HSE06 hybrid DFT run on orthorhombic ordered Sc₀.₂In₀.₆Al₀.₂N (Imm2), (001) biaxial strain, ε = +2% finished: computed energy band gap = 1.6 eV
GGA-PBEsol run on tetragonal Al4 Cu1 Ni1 Rh6 (I4/mmm) finished: computed energy band gap = 0.0 eV
r²SCANh run on monoclinic Cs1 H3 O10 S2 Zn2 (C2/m) finished: computed energy band gap = 5.7 eV
GGA-PBEsol run on Cu3BiO4 (I-42m) finished: computed energy band gap = 0.0 eV
HSE06 hybrid DFT run on tetragonal Ag1 Pd1 Ti8 Zn2 (I4/mmm), under uniaxial strain of +0.5% in the [001] direction finished: computed energy band gap = 0.0 eV
OFR2 run on monoclinic Mg₂SnO₄ (magnesium orthostannate) (C2/m) finished: computed energy band gap = 2.6 eV
HSE06 hybrid DFT run on SrNiF4 (Cmcm) finished: computed energy band gap = 5.4 eV
rev-vdW-DF2 run on monoclinic Hf1 O5 Se1 Zr1 (Pm), -1.5% [010] uniaxial strain, lateral dimensions fixed finished: computed energy band gap = 0.6 eV
r²SCANh run on tetragonal Cr1 In1 Pt2 (P4/mmm), (001) biaxial strain, ε = -1.2% finished: computed energy band gap = 0.0 eV
GGA-PBEsol run on trigonal Fe1 Ir2 (P3̄m1), uud spin arrangement finished: computed energy band gap = 0.0 eV
r²SCANh run on tetragonal Ge1 N8 Pb1 Si4 (I4̄), +3% [100]/[001] shear strain finished: computed energy band gap = 3.1 eV
HSE06+D3(BJ) run on orthorhombic mercury monoxide, under uniaxial strain of -2.4% in the [010] direction finished: computed energy band gap = 2.1 eV; vs experimental value: unstrained HgO (Pnma): band gap 2.2 eV
HISS run on monoclinic Al3 Cu4 (C2/m) finished: computed energy band gap = 0.0 eV; vs experimental value: Al3 Cu4 (monoclinic): band gap 0 eV (metallic, no gap)
r2SCAN meta-GGA run on orthorhombic Cu1 Hf1 Ir1 (Cmcm) finished: computed energy band gap = 0.0 eV
HSE06+D3(BJ) run on trigonal ordered Zr₀.₆Hf₀.₄S₁.₄Se₀.₆ (P3m1), keeping the Zr₃Pt₂S₇Se₃ lattice finished: computed energy band gap = 0.7 eV
GGA-PBEsol run on tetragonal Li10 P2 Se12 Si1 (P4₂mc), under uniaxial strain of -0.5% in the [100] direction finished: computed energy band gap = 1.2 eV